Simulation summary

Within rSCAN, CoZnTe2 (space group P-3m1) (+1.5% uniaxial strain along [11-20], other dimensions held) is found to have an electronic density of states near the Fermi level (within about 0.2 eV) of 0.723 states/eV per atom and a mean carrier speed at the Fermi energy of 4.146 10⁵ m/s.
Within PET-OMAD-S (machine-learned potential), V2WNb2C5 (space group R-3m) is found to have a volume per atom of 10 Å³ per atom.
Within rev-vdW-DF2, trigonal manganese(II) bromide (space group #164) (remark: not the ground state) is found to have a net spin moment of 1.7 μ_B/atom.
Within LDA, rhombohedral ordered Ge0.2Si0.8C (space group #160) (remark: doubtful: it includes the strain energy of another functional's geometry) is found to have an enthalpy of formation of 0.5 eV/atom.